Computed values

Q: What does HSE06 give for the H-Mg pair (H_i–Mg_Sc) in cubic scandium(III) oxide (remark: the host may rearrange around Mg_Sc(+1))?
A: The binding energy (Fermi level at the host's own trapped hole's level, > 0 is attractive) is -0.08 eV.

Task: estimate the r2SCAN result for a neutral vacancy on the Ba sublattice (V_Ba) in barium iridium trioxide (C2/c) (Wyckoff position 8f (0.01, 0.33, 0.59), in the Ba-rich limit).
Answer: formation energy before geometry optimization 7.13 eV and Δμ_tot 2 Bohr magnetons

Task: estimate the r2SCAN result for a (100) slab of Er2Fe2Si2C (C2/m) (half a layer of C termination above Er).
Answer: specific surface energy 2.24 J/m²

Task: estimate the r2SCAN+rVV10 result for a (10-2) slab of RbBiSiS4 (P2_1/c) (Bi termination above 2 S, from the bulk band edges).
Answer: IP 5.70 eV

Q: What does r2SCAN+rVV10 give for the (001) surface of InTeS (P21/c) (ending in InTeS over InTeS, from the bulk band edges)?
A: The CBM depth below vacuum is 5.21 eV.

Task: estimate the r2SCAN result for a (010) slab of CaAu (Cmcm) (Ca termination above Au).
Answer: specific surface energy 0.62 J/m²

Q: What does r2SCAN give for a (10-1) slab of sodium tetrahydroxyzincate (P2_1/c) (NaO termination above H, from the bulk band edges)?
A: The CBM depth below vacuum is 1.65 eV.

Q: What does r2SCAN with HSE06 band edges give for O vacancy in Ti3GeO8 (C222) (site 4h at 0 0.3 0.5, in the growth that favours it most) (remark: further charges may be stable)?
A: The formation energy with the Fermi level at midgap is -0.92 eV.

Q: What does r2SCAN give for a (10-11) slab of CaCu5-type LaCu5 (P6/mmm) (half a layer of Cu termination above Cu and Cu and, on the other side, half a layer of Cu termination above LaCu2)?
A: The mean surface energy γ is 1.37 J/m² and the isotropic part of the mean tensile surface stress is 1.4 N/m.

Task: estimate the r2SCAN+rVV10 with HSE06 band edges result for a vacancy on the F sublattice (V_F) in BaAgTeF (P4/nmm) (at the chemical potential limit most favorable to the defect).
Answer: defect formation energy at the valence band maximum (q = +1) 0.44 eV, defect formation energy at the valence band maximum (q = 0) 1.93 eV and defect formation energy at the valence band maximum (q = -1) 4.49 eV

Task: estimate the r2SCAN result for a (010) slab of Cu2InAlSeS3 (P1) (Se termination above In and, on the other side, Cu termination above S).
Answer: mean surface energy γ 0.48 J/m² and isotropic part of the mean tensile surface stress 0.1 N/m

Task: estimate the r2SCAN+rVV10 result for Sr2GaO3Br (P4/nmm).
Answer: enthalpy of formation -2.69 eV/atom